Computed values

Co₅Si₃ in P6₃/mcm, #193 was studied in r2SCAN meta-GGA, where its average volume per atom equals 11 Å^3/atom. Within HSE06 hybrid DFT, CdV₂O₆ in C2/m, #12 is found to have a formation energy from the elements of -2.2 eV/atom. K₂CuNbS₄ in Fddd, #70 was studied in AMSET without the carriers' screening of phonons (r²SCAN's bands fitted to HSE06's, with spin-orbit coupling), where its POP share of the total hole scattering rate at 600 K (pure crystal) equals 97 %, its thermoelectric power factor (PF) anisotropy ratio, best/worst axis, with hole doping optimized for the best axis (AMSET, T = 600 K) equals 76.4, its AMSET best-axis power factor S²σ at optimal hole doping at 600 K equals 12.3 μW/(cm K²), its AMSET-predicted p-type electrical conductivity at a carrier density of 10¹⁹ cm⁻³ and T = 600 K equals 1 S/cm and its hole drift mobility μ computed using AMSET at a carrier density of 10¹⁹ cm⁻³ and 600 K equals 1 cm² V⁻¹ s⁻¹. SmCuO₂ in R3̄m, #166 was studied in r²SCAN+U+rVV10 (remark: 4f levels left out), where its calculated smallest direct gap equals 3.32 eV.